First-principles data

## monoclinic W<sub>2</sub>V<sub>2</sub>CN<sub>3</sub> [#6]
r2SCAN results
density: 11.37 g/cm³
mean distance to the nearest neighbour: 2.074 Å
lattice constant a: 5.080 Å
lattice constant b: 2.945 Å
lattice constant c: 5.434 Å
β of the conventional cell: 109.8 °

## B2 TiRu [#221], -4.5% [111] uniaxial strain, lateral dimensions fixed
HSE06 results
density of states within about 0.2 eV of the Fermi level: 0.166 states/eV per atom
mean Fermi velocity: 8.788 10⁵ m/s
energy relative to the unstrained cell: 38.93 meV/atom
uniaxial stress, positive in tension: -20.95 GPa

## monoclinic In<sub>4</sub>N<sub>3</sub>As [#6]
PBEsol results
density of states within about 0.2 eV of the Fermi level: 0.103 states/eV per atom

## cubic Ba<sub>2</sub>AlNbO<sub>6</sub> (barium aluminum niobate) [#225]
HSE06 results
remark: doubtful
mean electron mass: 0.98 electron masses

## tetragonal Zr<sub>2</sub>Sn [#139]
PBEsol results
lowest optical phonon at the zone centre (negative if imaginary): 158.8 cm⁻¹
resistivity from phonons at 300 K (in the basal plane): 66.30 μΩ cm
resistivity from phonons at 300 K (along c): 33.48 μΩ cm
electron-phonon coupling constant λ: 0.375
electrons' mean free path at 300 K: 4.615 nm

## rhombohedral Sn<sub>2</sub>Ge<sub>2</sub>SSe<sub>3</sub> [#160], ε_[11-20] = +1.5%, uniaxial
TPSSh results
calculated band gap: 0.47 eV

## SrPdH6 [R-3m], -2.25% uniaxial strain along [0001]
r2SCAN results
lattice constant a: 4.852 Å
lattice constant c: 12.05 Å
density: 4.057 g/cm³
mean distance to the nearest neighbour: 1.749 Å
shortest distance from H to its first shell of neighbours: 1.617 Å
longest distance from H to its first shell of neighbours: 1.617 Å

## orthorhombic ordered SrSe<sub>0.25</sub>Te<sub>0.75</sub> [#65]
LDA results
lowest optical phonon at the zone centre (negative if imaginary): 51.39 cm⁻¹
mean electronic relative permittivity: 6.286
long-wavelength refractive index (mean over directions): 2.507

## Nb2MoCo [P4/mmm]
HSE06 results
bulk modulus: 200 GPa

## monoclinic Y<sub>4</sub>O<sub>4</sub>I<sub>3</sub>Br [#8]
HSE06+D3(BJ) results
mean electron mass: 1.16 electron masses

## tetragonal W<sub>2</sub>Ru<sub>2</sub>GeSi<sub>7</sub> [#99]
MACE-MPA-0 (machine-learned potential) results
remark: without LO-TO splitting
top optical phonon: 374 cm⁻¹

## Mg2SnSiN4 [I-42m]
AM05 results
mean electronic relative permittivity: 5.276
long-wavelength refractive index (mean over directions): 2.297
birefringence (extraordinary less ordinary index): -0.184

## hexagonal AgPdH<sub>3</sub> [#194]
LDA results
density of states within about 0.2 eV of the Fermi level: 0.136 states/eV per atom

## Mg2TeSe [P4/mmm]
PBEsol results
volume: 23.1 Å³ per atom

## rhombohedral SnGe<sub>2</sub>C [#160], pressurized to 2 GPa
BEEF-vdW results
calculated band gap: 0.00 eV

## orthorhombic Sr<sub>2</sub>Mg<sub>2</sub>HfScPt<sub>4</sub> [#21]
LAK results
remark: doubtful: it includes the strain energy of another functional's geometry
energy of formation: -0.99 eV per atom